Crystal	Space group	Case	Functional	Surface energy [J/m²]
orthorhombic K2PtSb2(100) slab	Cmcm, #63	6.9 Å film	DFT-PBEsol	0.2